DFT results

SCAN run on MgBe3Cd2Se6 (P1, no. 1) (remark: doubtful: it includes the strain energy of another functional's geometry) finished: excess enthalpy over a mechanical mixture of Cc Be2CdSe3 and Cc Mg2CdSe3 = 21.26 meV atom⁻¹